DFT results

Crystal  Symmetry  Functional  CBM effective mass [m_0]
AcHO2  P21/m  PBEsol  0.38
Nb2VO6  C2/m  r²SCAN  1.20